{"formula": "tetragonal Ga2Ni3W", "sg": "P4/mmm", "xc": "PBEsol", "cell volume per atom [Å3/atom]": 12.2}
{"formula": "V3Ir2", "sg": "Fmmm", "xc": "PBEsol", "cell volume per atom [Å3/atom]": 13.3}
{"formula": "Al5NAs3Sb", "sg": "Cm", "xc": "r2SCAN", "cell volume per atom [Å3/atom]": 20.8}
{"formula": "Cd4HgS2Te2Se", "sg": "Cm", "xc": "Stillinger-Weber (force field)", "cell volume per atom [Å3/atom]": 28.8}
{"formula": "monoclinic Pt3CoNb4Ge4", "sg": "Pm", "xc": "SevenNet-l3i5 (machine-learned potential)", "cell volume per atom [Å3/atom]": 15.9}
{"formula": "tetragonal CrW8", "sg": "I4/mmm", "xc": "PET-OMat-S (machine-learned potential)", "cell volume per atom [Å3/atom]": 15.7}
{"formula": "rhombohedral HgMg3TeSe3", "sg": "R3m", "xc": "PBEsol+D3", "cell volume per atom [Å3/atom]": 27.5}
{"formula": "monoclinic CuMgSrF8", "sg": "Cm", "xc": "SevenNet-l3i5 (machine-learned potential)", "cell volume per atom [Å3/atom]": 14.2}
{"formula": "monoclinic Hg4MgSTe2Se2", "sg": "Pm", "xc": "r2SCAN", "cell volume per atom [Å3/atom]": 30.7}
{"formula": "monoclinic W4CrNb5", "sg": "Cm", "xc": "MACE-MPA-0 (machine-learned potential)", "cell volume per atom [Å3/atom]": 16.6}
{"formula": "Ta5W4Ru", "sg": "P4/mmm", "xc": "r2SCAN", "cell volume per atom [Å3/atom]": 16.6}
{"formula": "triclinic CdLiAgSiSe3S", "sg": "P1", "xc": "r2SCAN", "cell volume per atom [Å3/atom]": 23.8}